Crystal, Space group, System, Functional, Remark, "Change in relaxed ideal work of fracture per Pb atom (energy at the new surface minus that in the bulk, negative if embrittling) [eV]", Relative change in relaxed work of separation with respect to the pure crystal [%]
Al, Fm-3m, "cleavage through a sheet of Pb on Al sites in the (111) plane, 3.63 Pb per nm² or 1 per 4 primitive cells of the plane, neutral cell, cut between atomic planes 2.30 Å apart", r2SCAN, this method missed its lab check, -2.14, -65.9